Simulation summary

Calculations on PdCrN4H12O4 [I4_1/amd] with r²SCAN+rVV10 yield an electrons per atom (filled shells, N 2p) of 4.3, a band centre from the valence band top (filled shells, N 2p) of -5.51 eV, an electrons per atom (filled shells, H 1s) of 0.4 and a band centre from the valence band top (filled shells, H 1s) of -6.71 eV.

With r2SCAN, we obtain for InZn4Au3La2 [P-4m2] an electrons per atom (filled shells, Zn 3d) of 10, a band centre from the Fermi level (filled shells, Zn 3d) of -7.45 eV, an electrons per atom (filled shells, In 5s) of 1.4, a band centre from the Fermi level (filled shells, In 5s) of -5.76 eV, an electrons per atom (filled shells, In 5p) of 2.9 and a band centre from the Fermi level (filled shells, In 5p) of -2.75 eV.

With r²SCAN+rVV10, we obtain for Tl2NaSbS4 [Pmn2_1] an electrons per atom (filled shells, S 3p) of 4.7 and a band centre from the valence band top (filled shells, S 3p) of -2.05 eV.

Calculations on SnCuY3S7 [P6_3] with r2SCAN yield an electrons per atom (filled shells, Y 4d) of 1.7, an electrons per atom (filled shells, Cu 3d) of 9.7, a band centre from the valence band top (filled shells, Cu 3d) of -1.71 eV, an electrons per atom (filled shells, Sn 5s) of 1.2, a band centre from the valence band top (filled shells, Sn 5s) of -8.69 eV and an electrons per atom (filled shells, Sn 5p) of 1.9.

Calculations on Sn4Au3RhLa2 [P-4m2] with r2SCAN yield an electrons per atom (filled shells, Au 5d) of 9.6, a band centre from the Fermi level (filled shells, Au 5d) of -5.34 eV, an electrons per atom (filled shells, Sn 5s) of 1.5, a band centre from the Fermi level (filled shells, Sn 5s) of -7.72 eV, an electrons per atom (filled shells, Sn 5p) of 2.8 and a band centre from the Fermi level (filled shells, Sn 5p) of -3.29 eV.

Calculations on VSb2 [C2/m] with r2SCAN yield an electrons per atom (filled shells, V 3d) of 4.1, a band centre from the Fermi level (filled shells, V 3d) of -1.61 eV, an electrons per atom (filled shells, Sb 5s) of 1.7, a band centre from the Fermi level (filled shells, Sb 5s) of -9.52 eV, an electrons per atom (filled shells, Sb 5p) of 3.4 and a band centre from the Fermi level (filled shells, Sb 5p) of -3.41 eV.

Calculations on VPO4Cl [C2/c] with r²SCAN+U yield an electrons per atom (filled shells, Cl 3p) of 5.4 and a band centre from the valence band top (filled shells, Cl 3p) of -2.16 eV.

Calculations on Tl2B4O7 [P-1] with r2SCAN yield an electrons per atom (filled shells, O 2p) of 4.9 and a band centre from the valence band top (filled shells, O 2p) of -3.59 eV.